Computed values

We ran DFT (r2SCAN) on TiAl on AlGaSb2(001) and found that its interface energy is 0.83 J/m².